- AlWO₄ (Cmmm, orthorhombic): r2SCAN+SOC average DOS within approximately ±0.2 eV of the Fermi level 0.168 states/eV per atom
- ZnRu₆Si₅ (C2/m, monoclinic), Pb_Si (site 1 of 3), 1 out of 10: r²SCAN average DOS within approximately ±0.4 eV of the Fermi level 0.299 states/eV per atom
- InTi₃S₆ (R-3, rhombohedral), V_In×, 40-site supercell, all Δμ = 0 relative to the elemental phases: r2SCAN+D3(BJ) (remark: doubtful: it relaxed to a cell whose proportions differ from the given one's by over 8%) E_form 0.48 eV
- V₂WNbO₈ (Cm, monoclinic), F_O (site 4 of 8), 1 out of 24: HSE06 average DOS within approximately ±0.4 eV of the Fermi level 0.059 states/eV per atom, electron spin polarization in an energy window around EF 87.27 %, net spin magnetic moment per cell 16 Bohr magnetons, largest local magnetic moment (spin contribution) 2.053 Bohr magnetons
- Mg₂C₃ (C2/m, monoclinic), (100) facet, 18.6 Å thick layer: r2SCAN+D3(BJ) (remark: doubtful: it includes the strain energy of another functional's geometry) surface energy 2.08 J m⁻²
- ZnMgHg₂Se₄ (I-4, tetragonal): GGA-PBEsol E_f -0.56 eV per atom
- anticotunnite Li₂O, (010) facet, 7.7 Å thick layer: PBEsol+D3 IP 3.98 eV
- Pd₁₂Sr (Immm, orthorhombic), V_Pd× (site 1 of 3), Pd-rich environment, 26 atoms per supercell: r2SCAN+D3(BJ) (remark: doubtful: it includes the strain energy of another functional's geometry) E_form 1.46 eV
- Mo₂W₃S₁₀, W_Mo× (site 1 of 2) in a sheet, cell size N_atoms = 30: r2SCAN+rVV10 computed width of the largest electronic gap close to EF 1.889 eV, computed electronic gap between occupied and empty levels 1.889 eV
- Cd₈PbSnSe₂Te₈ (Cmmm, orthorhombic): BLYP (remark: doubtful: it includes the strain energy of another functional's geometry) SnCd₄SeTe₄–PbCd₄SeTe₄ mixing energy (I4/mmm endmembers as reference) -0.482 meV per atom
- RbTiSe2, (001) film, about 8 Å thick (on the ordered crystal's own axes), with S for the outermost Se: HISS computed E_gap 2.21 eV
- VMo₂Se₆ (Cm, monoclinic): r2SCAN+D3(BJ) mean bond length at the Mo site for 6-fold coordination 2.523 Å